Computed values

| compound | space group | functional | average volume per atom [Å3/atom] |
|---|---|---|---|
| lanthanum nickel arsenide (LaNiAs2) | P4/nmm | r2SCAN+rVV10 | 20 |
| Sc2TeSe2 | Immm | r²SCAN | 27 |
| POBr2F | P21/c | HSE06+D3 | 24 |
| inverse spinel dilithium nickel tetrafluoride | P4122 | r2SCAN+U | 10 |